DFT results

At the r2SCAN with HSE06's edges level, Ni$_{2}$BeZn in P4/mmm (partner: GaN(10-10), face: (1 0 3)) shows an n-type Schottky barrier height on GaN(10$\bar{1}$0) (r2SCAN with HSE06 band edges) of 1.29 eV and a Φ$_{Bp}$ on GaN(10$\bar{1}$0) (r2SCAN, HSE06 band edges) of 1.90 eV.